Calculated properties

Task: estimate the PBEsol result for trigonal MgCd2PAs (P3m1) (ε_[11-20] = +2.4%, uniaxial).
Answer: E_strain 2.074 meV/atom and uniaxial stress (tension positive) 1.362 GPa